Q: What does DFT-LDA give for GaInPAs (space group P3m1)?
A: The lowest optical phonon at the zone centre (negative if imaginary) is 53.36 cm⁻¹.

Q: What does DFT-LDA give for CdHgSb (space group F-43m) (constrained to the AgCdSb lattice)?
A: The lowest optical phonon at the zone centre (negative if imaginary) is 123.2 cm⁻¹.

Task: estimate the DFT-LDA result for CaF2-type cobalt disilicide (at a pressure of 10 GPa).
Answer: lowest optical phonon at the zone centre (negative if imaginary) 373.5 cm⁻¹

Task: estimate the PET-OMAD-S (machine-learned potential) result for W5GeSi9 (space group Imm2).
Answer: lowest optical phonon at the zone centre (negative if imaginary) 122.2 cm⁻¹

Task: estimate the PET-OMat-S (machine-learned potential) result for CrWB8 (space group C2/m).
Answer: lowest optical phonon at the zone centre (negative if imaginary) 200.3 cm⁻¹

Q: What does PBE+D3(BJ) give for Al2TeSe (space group R3m)?
A: The lowest optical phonon at the zone centre (negative if imaginary) is 21.38 cm⁻¹.

Q: What does PET-MAD-S 1.6 (machine-learned potential) give for Hg4CdS5 (space group R3m)?
A: The lowest optical phonon at the zone centre (negative if imaginary) is 16.69 cm⁻¹.

Q: What does GFN1-xTB (tight binding) give for Ge5Si3 (space group P3m1) (-3.6% uniaxial strain along [0001])?
A: The lowest optical phonon at the zone centre (negative if imaginary) is 42.34 cm⁻¹.